According to r2SCAN on HSE06 geometries, the phosphorus–carbon complex (PSi–CSi) in α-quartz SiO2 (charge 0, spin 1/2, about C1 symmetry, nucleus: O with 2 Si at 1.60 Å, 2.89 Å from the atom with the most spin) (remark: this charge is never the stable one; in a test radical the isotropic part was over 25% off the all-electron value) has an isotropic part of the ¹⁷O hyperfine tensor of -23.7 MHz and an anisotropic ¹⁷O hyperfine coupling constant b (A∥ = a + 2b) of -3.01 MHz. According to r2SCAN on HSE06 geometries, the vacancy–lanthanum complex (VO–LaHf) in baddeleyite-type HfO2 (charge +2, spin 1/2, on the O site with 3 Hf at a mean 2.08 Å, about C1 symmetry, nucleus: O with 3 Hf at 2.04 to 2.14 Å, 2.77 Å from the atom with the most spin) (remark: in a test radical the isotropic part was over 25% off the all-electron value) has an isotropic part of the ¹⁷O hyperfine tensor of -9.16 MHz and an anisotropic ¹⁷O hyperfine coupling constant b (A∥ = a + 2b) of -8.98 MHz.